First-principles data

Nb1 V1 W1 in P4/nmm, tetragonal by MACE-MPA-0 (machine-learned potential) -> elastic constant C44 23.23 GPa, ν (Hill average) 0.407, polycrystalline longitudinal sound velocity 5.120 km s⁻¹, polycrystalline shear wave velocity 2.027 km s⁻¹, Debye temperature derived from elastic moduli 271.4 K
As1 Au1 Ca1 in P6_3mc, hexagonal by PBEsol -> elastic constant C44 28.30 GPa, ν (Hill average) 0.280, polycrystalline longitudinal sound velocity 3.697 km s⁻¹, polycrystalline shear wave velocity 2.044 km s⁻¹, Debye temperature derived from elastic moduli 243.1 K
Ba1 K2 O7 Ta2 in I4/mmm, tetragonal by MACE-MPA-0 (machine-learned potential) -> elastic constant C44 33.63 GPa, ν (Hill average) 0.263, polycrystalline longitudinal sound velocity 5.211 km s⁻¹, polycrystalline shear wave velocity 2.956 km s⁻¹, Debye temperature derived from elastic moduli 394.0 K
In1 Mg1 Zn1 in F-43m, cubic by PBEsol -> elastic constant C44 30.90 GPa, Drude plasma energy ħω_p averaged over directions 7.187 eV, orientation-averaged ρλ product 11.14 10⁻¹⁶ Ω m², ν (Hill average) 0.273, polycrystalline longitudinal sound velocity 4.090 km s⁻¹, polycrystalline shear wave velocity 2.287 km s⁻¹
Cd1 S4 Te1 Zn4 in R3m, rhombohedral by Stillinger-Weber (force field) -> elastic constant C44 28.90 GPa, ν (Hill average) 0.328, polycrystalline longitudinal sound velocity 5.636 km s⁻¹, polycrystalline shear wave velocity 2.850 km s⁻¹, Debye temperature derived from elastic moduli 336.3 K
As1 Cs2 Sb1 Zn2 in P-6m2, hexagonal by PET-OMat-S (machine-learned potential) -> elastic constant C44 10.61 GPa, ν (Hill average) 0.211, polycrystalline longitudinal sound velocity 3.185 km s⁻¹, polycrystalline shear wave velocity 1.928 km s⁻¹, Debye temperature derived from elastic moduli 193.9 K
Ca2 O1 Sb2 Zn2 in P6_3/mmc, hexagonal by PET-OMAD-S (machine-learned potential) -> elastic constant C44 29.64 GPa, ν (Hill average) 0.298, polycrystalline longitudinal sound velocity 4.248 km s⁻¹, polycrystalline shear wave velocity 2.280 km s⁻¹, Debye temperature derived from elastic moduli 271.3 K
H2 Se1 Sr2 in P-3m1, trigonal by MACE-MPA-0 (machine-learned potential) -> elastic constant C44 35.68 GPa, ν (Hill average) 0.212, polycrystalline longitudinal sound velocity 4.735 km s⁻¹, polycrystalline shear wave velocity 2.861 km s⁻¹, Debye temperature derived from elastic moduli 332.3 K
Pt1 Rh1 Sc2 in P4/mmm, tetragonal by MACE-MPA-0 (machine-learned potential) -> elastic constant C44 55.22 GPa, ν (Hill average) 0.347, polycrystalline longitudinal sound velocity 4.602 km s⁻¹, polycrystalline shear wave velocity 2.229 km s⁻¹, Debye temperature derived from elastic moduli 288.3 K
Ag2 Al3 Zn3 in R32, rhombohedral by PET-OMAD-S (machine-learned potential) -> elastic constant C44 43.64 GPa, ν (Hill average) 0.326, polycrystalline longitudinal sound velocity 4.650 km s⁻¹, polycrystalline shear wave velocity 2.361 km s⁻¹, Debye temperature derived from elastic moduli 315.6 K
Ag1 Cd2 Ga1 S4 in I-42m, tetragonal by MACE-MPA-0 (machine-learned potential) -> elastic constant C44 25.18 GPa, ν (Hill average) 0.355, polycrystalline longitudinal sound velocity 4.050 km s⁻¹, polycrystalline shear wave velocity 1.918 km s⁻¹, Debye temperature derived from elastic moduli 221.9 K
Ta2BeNb3 in R-3m by PET-OMat-S (machine-learned potential) -> elastic constant C44 47.31 GPa, ν (Hill average) 0.379, polycrystalline longitudinal sound velocity 4.578 km s⁻¹, polycrystalline shear wave velocity 2.021 km s⁻¹, Debye temperature derived from elastic moduli 263.5 K